DFT results

bixbyite Sc2O3, substitutional magnesium impurity at the scandium site adjacent to an interstitial hydrogen atom (Mg_Sc–H_i), most stable geometry for each charge state / DFT-HSE06 (remark: the pair may not be bound; its two charges lie on unlike sites or axes; not checked against measurements) / thermodynamic transition level ε(0/-2) relative to the valence band maximum at a hydrostatic volumetric strain of -1.5%: 4.203 eV / thermodynamic transition level ε(0/-2) relative to the valence band maximum at a hydrostatic volumetric strain of +1.5%: 4.146 eV / Ev-referenced 0/-2 charge-state transition energy at -2% biaxial strain in the (001) plane, most favourable orientation: 4.199 eV / Ev-referenced 0/-2 charge-state transition energy at +2% biaxial strain in the (001) plane, most favourable orientation: 4.066 eV / defect level E(0/-2) − Ev in the most stable orientation, uniaxially stressed along [110] to -1% strain: 4.176 eV / defect level E(0/-2) − Ev in the most stable orientation, uniaxially stressed along [110] to +1% strain: 4.150 eV
baddeleyite-type HfO2, substitutional aluminum impurity at the hafnium site adjacent to a substitutional niobium impurity at the hafnium site (Al_Hf–Nb_Hf), most stable geometry for each charge state / DFT-HSE06 (remark: the supercell may bias an open shell's anisotropy; its two charges lie on unlike sites or axes; not checked against measurements) / thermodynamic transition level ε(0/-1) relative to the valence band maximum at a hydrostatic volumetric strain of -1.5%: 4.160 eV / thermodynamic transition level ε(0/-1) relative to the valence band maximum at a hydrostatic volumetric strain of +1.5%: 4.069 eV / ε(0/-1) − E_VBM at -2% biaxial (001) strain: 4.260 eV / ε(0/-1) − E_VBM at +2% biaxial (001) strain: 4.035 eV / ε(0/-1) − E_VBM under [100] uniaxial stress at -1% strain: 4.164 eV / ε(0/-1) − E_VBM under [100] uniaxial stress at +1% strain: 4.047 eV
diamond cubic Si (Fd-3m), substitutional gold adjacent to substitutional gallium (Au_Si–Ga_Si), most stable geometry for each charge state / DFT-HSE06 (remark: the spin is unsure) / thermodynamic transition level ε(+1/0) relative to the valence band maximum at a hydrostatic volumetric strain of -1.5%: 0.212 eV / thermodynamic transition level ε(+1/0) relative to the valence band maximum at a hydrostatic volumetric strain of +1.5%: 0.206 eV / Ev-referenced +1/0 charge-state transition energy at -2% biaxial strain in the (001) plane, most favourable orientation: 0.211 eV / Ev-referenced +1/0 charge-state transition energy at +2% biaxial strain in the (001) plane, most favourable orientation: 0.100 eV / defect level E(+1/0) − Ev in the most stable orientation, uniaxially stressed along [110] to -1% strain: 0.131 eV / defect level E(+1/0) − Ev in the most stable orientation, uniaxially stressed along [110] to +1% strain: 0.207 eV